Computed values

zinc-blende InP [F-43m], Ti on In's site, charge +1, atom: P with 1 Ti at 2.40 Å and 3 In at 2.61 Å, 2.4 Å from the defect by HSE06 ΔSCF on r2SCAN geometries (remark: such values missed their lab check, which had only other elements; one k-point can split like atoms by about 0.3 eV) => P 2p core-level shift (CLS) referenced to the ideal bulk crystal 0.25 eV